Simulation summary

Mn3Ga (space group Pm, monoclinic) by SevenNet-l3i5 (machine-learned potential) (remark: doubtful) => atomic volume 12.0 A^3/atom
MnAu3B2C2 (space group P-6m2, hexagonal) by DFT-PBEsol => mean density of states in a window of roughly ±0.2 eV centred on EF 0.496 states/eV per atom